First-principles data

## Sr6YAl(BO3)6 [R-3], O vacancy, site 18f at 0.01 0.26 0.2, in the growth that favours it most
r2SCAN with HSE06 band edges results
formation energy with Fermi level at valence band top (charge +2): -5.51 eV
formation energy with Fermi level at valence band top (charge +1): -1.58 eV
formation energy with Fermi level at valence band top (charge 0): 2.02 eV
formation energy with Fermi level at valence band top (charge -1): 8.00 eV
formation energy with Fermi level at valence band top (charge -2): 14.35 eV

## monoclinic Tl3BS3 [P2_1/m], S vacancy (V_S), 4f site at (0.25, 0.59, 0.18), at the chemical potential limit giving the lowest defect formation energy
r2SCAN with HSE06 band edges results
remark: further charges may be stable
formation energy with Fermi level at valence band top (charge +2): -0.54 eV
formation energy with Fermi level at valence band top (charge +1): 0.99 eV
formation energy with Fermi level at valence band top (charge 0): 2.37 eV
formation energy with Fermi level at valence band top (charge -1): 4.21 eV
formation energy with Fermi level at valence band top (charge -2): 6.02 eV

## hexagonal BiTa7O19 [P-6c2], Bi interstitial (Bi_i), at the chemical potential limit most favorable to the defect
r2SCAN with HSE06 band edges results
remark: further charges may be stable
formation energy with Fermi level at valence band top (charge +3): -7.16 eV
formation energy with Fermi level at valence band top (charge +2): -3.66 eV
formation energy with Fermi level at valence band top (charge +1): -0.42 eV
formation energy with Fermi level at valence band top (charge 0): 3.16 eV
formation energy with Fermi level at valence band top (charge -1): 7.00 eV

## tetragonal CdZnTe2 [P-4m2], vanadium-on-Zn substitution, at the chemical potential limit most favorable to the defect
r2SCAN+rVV10 with HSE06 band edges results
formation energy with Fermi level at valence band top (charge +2): 0.64 eV
formation energy with Fermi level at valence band top (charge +1): 0.28 eV
formation energy with Fermi level at valence band top (charge 0): 1.03 eV
formation energy with Fermi level at valence band top (charge -1): 3.14 eV